DFT results

Task: estimate the ωB97X-D3(BJ) result for gaseous GaCl3(OH2) (name: aquatrichlorogallium).
Answer: zero-point energy 0.800 eV, lowest harmonic wavenumber 108 cm-1 and highest harmonic wavenumber 3865 cm-1

Q: What does HSE06 on r2SCAN geometries give for an O atom (bonded to 1 In and 4 Zn; 3.73 Å from the defect) at an O vacancy (charge 0; the missing O was bonded to 2 In and 1 Ga; nearest metals Ga at 1.6 Å, In at 1.9 Å, In at 2.6 Å, Zn at 2.7 Å and Zn at 2.9 Å) in non-crystalline In–Ga–Zn oxide with [In]:[Ga]:[Zn] = 2:1:1 (remark: such values missed their lab check; a learned potential made the glass)?
A: The quadrupole coupling C_Q of ¹⁷O is 1.48 MHz.

Q: What does RPBE//rev-vdW-DF2 give for the (001) Al3 Ti1 surface in I4/mmm, #139 (outer planes as cut: Al2/AlTi/Al2/AlTi at depths of 0.0/2.2/4.3/6.5 Å, axes: 3.8 × 3.8 × 8.6 Å) (remark: not checked against measurements)?
A: The surface energy (at mid-range chemical potentials) is 1.3 J/m².

Q: What does PBEsol give for A15 Mo3Ge (remark: not checked against measurements)?
A: The squared Drude plasma energy is 32.5 eV².

Task: estimate the ωB97M-V//ωB97X-D3(BJ) result for the gas-phase dissociation ZnCl(NMe2)⁺ → ZnCl + NMe2⁺ (remark: not checked against measurements; unsure, as CCSD(T) disagrees; a ground state's spin is unsure; the ion is taken intact, though it has a lower isomer).
Answer: dissociation energy at 0 K 3.74 eV

Q: What does CCSD(T)//ωB97X-D3(BJ) give for the dissociative attachment process e + FeF(CO) → F + Fe(CO)⁻ in the gas phase (remark: not checked against measurements)?
A: The thermochemical threshold energy at 0 K is 4.63 eV.

Task: estimate the PBEsol on HSE06 geometries result for Cu on Si's site in α-quartz SiO2 in P3221 (charge -1, spin 1, about C2 symmetry, nucleus: Si with 4 O at 1.59 to 1.63 Å, 3.11 Å from the atom with the most spin, mean of 2 alike) (remark: the isotropic part lacks core polarization).
Answer: isotropic ²⁹Si hyperfine coupling a -1.44 MHz and axial ²⁹Si hyperfine coupling b (A∥ = a + 2b) -1.24 MHz

Q: What does r2SCAN + a Boltzmann size-effect model give for D0a Cu3Al ((011) surface on top, current in-plane and orthogonal to [100], single-crystal, purely diffuse surfaces, a the shorter of the a and b axes) (remark: not checked against measurements; its bulk resistivity comes from a calculation that missed its lab check)?
A: The square-wire resistivity at 295 K (5 nm wide) is 24.4 μΩ cm, the square-wire resistivity at 295 K (10 nm wide) is 14.8 μΩ cm and the square-wire resistivity at 295 K (20 nm wide) is 9.91 μΩ cm.